First-principles data

r2SCAN gives a neutral aluminum antisite on the cobalt site (site 1 of 2) in Al5Co4V (P4/mmm, tetragonal) (40-atom cell, from the pure elements) a formation enthalpy of 1.70 eV.
HSE06 predicts that a neutral C-on-Zn antisite in Mn3ZnC2 (P63/mmc) (48-atom cell, from the pure elements) (remark: doubtful: it includes the strain energy of another functional's geometry) has a formation enthalpy of 3.94 eV.
r2SCAN gives a neutral nitrogen vacancy defect (next to 6 Cr) in Cr2Hf4CN5 (P-3m1, trigonal) (48-atom cell, from the pure elements) (remark: doubtful: it includes the strain energy of another functional's geometry) a formation enthalpy of 2.23 eV.
PBEsol predicts that a neutral Zn vacancy in Y3PdZn2 (P4/mmm) (24-atom cell, from the pure elements) has a formation enthalpy of 1.47 eV.
PBEsol predicts that a neutral vanadium antisite on the tungsten site in WV2 (Fd-3m, cubic) (24-atom cell, W-rich) has a formation enthalpy of 0.32 eV.
PBEsol gives a neutral zinc vacancy defect (site 1 of 4) in Zn4CdS2Te3 (Cm, monoclinic) (30-atom cell, from the pure elements) a formation enthalpy of 2.30 eV.
LDA gives a neutral Li interstitial in Li2SrAsH (Cmcm) (40-atom cell, from the pure elements) (remark: doubtful: it includes the strain energy of another functional's geometry) a formation enthalpy of 1.30 eV.
LDA predicts that a neutral Al vacancy (10-fold site) in CoAl6Ge2 (P31m) (27-atom cell, from the pure elements) (remark: doubtful: it includes the strain energy of another functional's geometry) has a formation enthalpy of 1.42 eV.
LDA predicts that neutral interstitial cadmium in HgCd5S3Se3 (P3m1, trigonal) (36-atom cell, from the pure elements) (remark: doubtful: it includes the strain energy of another functional's geometry) has a formation enthalpy of 0.88 eV.
HSE06 gives neutral interstitial phosphorus in Pd5PtSr4P6 (Immm, orthorhombic) (32-atom cell, from the pure elements) (remark: doubtful: it includes the strain energy of another functional's geometry) a formation enthalpy of 2.48 eV.
SevenNet-0 (machine-learned potential) gives a neutral oxygen vacancy defect (next to 3 In and 1 Zn) in AlIn3Zn2O8 (R-3m, rhombohedral) (28-atom cell, from the pure elements) a formation enthalpy of 4.31 eV.
revTPSS gives a neutral bismuth antisite on the silver site in Bi6AgPt (R-3, rhombohedral) (32-atom cell, from the pure elements) (remark: doubtful: it includes the strain energy of another functional's geometry) a formation enthalpy of -0.11 eV.
r²SCAN+SOC gives a neutral yttrium antisite on the iridium site in Ir4YMg (F-43m, cubic) (24-atom cell, from the pure elements) a formation enthalpy of 1.23 eV.
r2SCAN predicts that a neutral oxygen vacancy defect (next to 2 Fe) in GaFe2Sr3O9 (P-3m1, trigonal) (45-atom cell, from the pure elements) has a formation enthalpy of 0.77 eV.
r2SCAN gives a neutral Ge vacancy (6-fold site) in Sn3Ge2SiN8 (R3m) (56-atom cell, from the pure elements) a formation enthalpy of 5.67 eV.
MACE-MPA-0 (machine-learned potential) gives a neutral germanium vacancy defect (next to 3 Ge and 1 Si) in Ge2Si (P-3m1, trigonal) (24-atom cell, Ge-rich) a formation enthalpy of 2.01 eV.